Calculated properties

| crystal | symmetry | functional | bulk over shear modulus | longitudinal sound speed [km/s] | transverse sound speed [km/s] | mean sound speed [km/s] | Debye temperature [K] | minimum lattice thermal conductivity [W/(m K)] |
|---|---|---|---|---|---|---|---|---|
| OsC3O3I2 | C2/m | r²SCAN+rVV10 | 1.75 | 2.02 | 1.15 | 1.28 | 137 | 0.31 |